YAlO₃ (space group R-3c) by GGA-PBEsol → calculated smallest direct gap 5.035 eV
TiGe₂O₆ (space group C2), (001) surface, 17.6 Å thin film by LDA+U → calculated energy gap 3.8 eV
Mg₂Zn₂S₃Se (space group P3m1), (11-20) surface, 7.9 Å thin film by r²SCAN → specific surface energy 0.5 J m⁻²
AuCuSn₂ (space group Pnnm), (010) surface, 10.8 Å thin film by DFT-LDA → density of states N(E) averaged over approximately E_F ± 0.2 eV 0.417 states/eV per atom
Co₂PtNi₉ (space group P-3m1) by GGA-PBE → volume 11 Å³/atom
tetragonal PbTiO3 (space group P4mm), neutral O vacancy (1-fold site), 30-atom cell, from the pure elements by r²SCAN (remark: doubtful: it includes the strain energy of another functional's geometry) → energy of formation 5.6 eV
Pt2GeSi (space group P21), (001) surface, 5.4 Å film by r²SCAN+D3(BJ)-ATM+SOC (remark: doubtful: it includes the strain energy of another functional's geometry) → specific surface energy 0.9 J m⁻²
GeSiO4 (space group Cmmm), neutral Ge vacancy, 24-atom cell by vdW-DF-cx (remark: doubtful: the moment doesn't fit the electron count, so bands are partly filled on this k-mesh) → total spin magnetic moment of the cell 3.16 μ_B, largest local spin magnetic moment μ_spin 0.589 μ_B